DFT results

Crystal	Space group	System	Functional	Remark	E_f [eV]
Mo4Nb3Ta	Pmmm	neutral Nb monovacancy (VNb) (site 1 of 2), supercell size: 32 atoms, reference: pure elements	r²SCAN	-	4.80
CrMo3W4C8	Amm2	neutral Mo monovacancy (VMo) (site 2 of 3), supercell size: 32 atoms, reference: pure elements	GGA-PBEsol	-	6.32
Sn3Y4La2O2	I4/mmm	neutral Y on the Sn site (YSn) (8-fold site), supercell size: 33 atoms, reference: pure elements	GGA-PBEsol	-	5.40
AlInY2N4	Pm	neutral Y monovacancy (VY) (site 1 of 2), supercell size: 32 atoms, reference: pure elements	mBEEF	doubtful: it includes the strain energy of another functional's geometry	9.43
Zn5Se2Te3	Imm2	neutral Te-on-Se antisite, 30-atom cell, from the pure elements	HSE	doubtful: it includes the strain energy of another functional's geometry	0.56
Ta14WMo	P4/mmm	neutral O interstitial, 32-atom cell, from the pure elements	HSE	doubtful: it includes the strain energy of another functional's geometry	-3.53
Au5Ba2Ge3	P-4m2	neutral Au monovacancy (VAu) (site 3 of 4), supercell size: 30 atoms, reference: pure elements	r²SCAN	-	0.95
Al5InN5P	Cm	neutral P on the N site (PN) (site 4 of 5), supercell size: 36 atoms, reference: pure elements	GGA-PBEsol	-	2.99
AuNa3K2O4	C2/m	neutral Na monovacancy (VNa) (site 1 of 2), supercell size: 30 atoms, reference: pure elements	HSE	doubtful: it includes the strain energy of another functional's geometry	3.67
ZnHgC4N4Se4	P1	neutral C monovacancy (VC), supercell size: 28 atoms, reference: pure elements	DFT-LDA	doubtful: it includes the strain energy of another functional's geometry	2.06
Zn2Cd3MgO6	R3	neutral O monovacancy (VO) (site 1 of 4), supercell size: 24 atoms, reference: pure elements	MS1	doubtful: it includes the strain energy of another functional's geometry	2.02
ScGaO3	R3	neutral Ga interstitial, 40-atom cell, from the pure elements	r²SCAN	doubtful	3.61
LiK2Sb	Cmcm	neutral K monovacancy (VK), supercell size: 32 atoms, reference: pure elements	PET-OMat-S (machine-learned potential)	-	1.12
Sc4SbS3	P63/mmc	neutral Sc-on-Sb antisite, 48-atom cell, from the pure elements	PET-OMAD-S (machine-learned potential)	-	2.76
SnVS4	P2_1/c	neutral S on the vanadium site (S_V), supercell size: 24 atoms, reference: pure elements	GGA-PBEsol	-	3.34
Sn2AgGeAs4	I-42m	neutral Ag monovacancy (VAg), supercell size: 32 atoms, reference: pure elements	r2SCAN+rVV10	doubtful: it includes the strain energy of another functional's geometry	-0.17